DFT results

Formula & Symmetry & Method & Net magnetic moment [μB per atom] & observed \\
\hline
intermetallic Ba$_4$SrCa$_3$ & No. 31 & r²SCAN & 0.01 & - \\
V4WMn & P2/m & r²SCAN & 0.00 & - \\
Cs2NaMoCl6 double perovskite & Fm-3m & r2SCAN+U+rVV10 & 0.00 & - \\
ScCo$_2$RhC (scandium cobalt rhodium carbide) & No. 123 & r²SCAN & 0.00 & - \\
CsI$_6$TiTl$_2$ & P1, no. 1 & r2SCAN+U+rVV10 & 0.10 & - \\
PbMnH$_2$Cl$_8$ & No. 12 & r2SCAN+U+rVV10 & 0.00 & - \\
Na$_2$CeNpTe$_4$ (sodium cerium neptunium telluride) & No. 10 & r2SCAN+rVV10 & 0.62 & - \\
intermetallic NbCo$_2$Pd & No. 123 & r²SCAN & 0.22 & - \\
intermetallic Ti$_5$TaAl$_4$ & No. 123 & r²SCAN & 0.11 & - \\
intermetallic MnNi$_2$Pd$_6$ & No. 12 & r²SCAN & 0.86 & - \\
La$_2$PuS$_5$ (lanthanum plutonium sulfide) & No. 62 & r²SCAN & 0.50 & - \\
Sc11Mg9Co4 & Cmmm & r²SCAN & 0.01 & - \\
Ti3Au2 & I4/mmm & r²SCAN & 0.00 & - \\
Bi$_2$CeRb$_3$S$_6$ & C2/m, no. 12 & r2SCAN+rVV10 & 0.08 & - \\
K$_4$La$_3$S$_8$U & R$\bar{3}$m, no. 166 & r2SCAN+rVV10 & 0.00 & - \\
Rb3K2IrO6 & C2/m & r²SCAN & 0.17 & - \\
CuMnNp$_2$O$_8$ (copper manganese neptunium oxide) & No. 65 & r²SCAN & 0.50 & - \\
TlCeNiF$_6$ (thallium cerium nickel fluoride) & No. 163 & r2SCAN+U & 0.33 & - \\
ThMoB$_4$ (thorium molybdenum boride) & No. 65 & r²SCAN & 0.06 & - \\
Cs$_2$LaPuO$_6$ (cesium lanthanum plutonium oxide) & No. 225 & r²SCAN & 0.00 & - \\
BaLa$_4$Cu$_5$O$_{12}$ (barium lanthanum copper oxide) & No. 83 & r²SCAN & 0.00 & - \\
NaSr3MoO6 & C2/c & r2SCAN+U & 0.09 & - \\
Y$_2$Co$_7$B$_3$ (yttrium cobalt boride) & No. 191 & r²SCAN & 0.47 & saturation moment per atom = 0.11 μB \\
Li$_2$Mg$_3$PaSe$_6$ (lithium magnesium protactinium selenide) & No. 12 & r²SCAN & 0.00 & - \\